Computed values

LDA run on GaSe, isolated sheet, 180°-twisted bilayer, Se-on-Se stacking finished: electron affinity = 4.08 eV
HSE06 run on MoSeTe, isolated sheet, parallel bilayer, Se-on-Te stacking (remark: doubtful) finished: electron affinity = 3.30 eV
optB86b-vdW run on InTe, isolated sheet, untwisted bilayer, Te facing a hollow of the other layer (remark: doubtful) finished: electron affinity = 4.18 eV
rev-vdW-DF2 run on Ga2TeSe, sheet (remark: doubtful) finished: electron affinity = 4.48 eV
PBE+D3(BJ) run on Sb2Te3, sheet, two layers, parallel, Te over Te finished: electron affinity = 4.14 eV
HSE03 run on GaS, sheet, two layers, turned 180°, S over a hollow finished: electron affinity = 3.70 eV
r²SCAN+D3(BJ) run on InGaS₂, isolated sheet, double layer, interlayer rotation 180°, S at the Ga top site (remark: doubtful) finished: electron affinity = 4.18 eV
PBE+D3(BJ) run on PtSSe, sheet, two layers, turned 180°, Se over Pt (remark: doubtful) finished: electron affinity = 5.36 eV
PBE+D3(BJ) run on HfSTe, isolated sheet finished: electron affinity = 5.17 eV
LDA run on SnSb₂Te₄, isolated sheet, parallel bilayer, Te-on-Sb stacking finished: electron affinity = 4.65 eV
HSE06 run on ScBiSe₂Te, isolated sheet, parallel bilayer, Te-on-Sc stacking (remark: doubtful) finished: electron affinity = 6.05 eV
HSE06@PBE run on In2SeS, sheet, two layers, turned 180°, Se over a hollow (remark: doubtful) finished: electron affinity = 4.67 eV
r²SCAN+rVV10 run on BiSbSeTe₂, isolated sheet, double layer, interlayer rotation 180°, Te at the Se top site (remark: doubtful) finished: electron affinity = 4.39 eV
HSE06 run on MoSSe, isolated sheet, untwisted bilayer, S facing a hollow of the other layer (remark: doubtful) finished: electron affinity = 3.45 eV
SCAN run on Bi₂S₃, isolated sheet, parallel bilayer, S-on-Bi stacking finished: electron affinity = 5.30 eV
HSE06@PBE run on Bi2SeTe2, sheet, two layers, turned 180°, Te over Te (remark: doubtful) finished: electron affinity = 4.93 eV
LDA run on GeSb2Te4, sheet (remark: doubtful) finished: electron affinity = 4.43 eV
rev-vdW-DF2 run on GeC, sheet finished: electron affinity = 2.97 eV
HSE06@PBE run on Bi₂Te₃, isolated sheet finished: electron affinity = 4.09 eV
PBE+D3(BJ) run on InGaSeTe, isolated sheet, parallel bilayer, Se-on-Te stacking (remark: doubtful) finished: electron affinity = 3.71 eV
HSE03 run on Sb2SSeTe, sheet (remark: doubtful) finished: electron affinity = 4.87 eV
PBE+D3(BJ) run on WSSe, isolated sheet, untwisted bilayer, S facing a hollow of the other layer (remark: doubtful) finished: electron affinity = 3.28 eV
HSE06 run on WSTe, isolated sheet (remark: doubtful) finished: electron affinity = 2.87 eV
PBEsol+D3(BJ) run on BiSbTe3, sheet finished: electron affinity = 4.23 eV